| Crystal | Symmetry | Functional | Bulk modulus K [GPa] |
|---|---|---|---|
| BaZn2Ga | No. 38 | r²SCAN | 44 |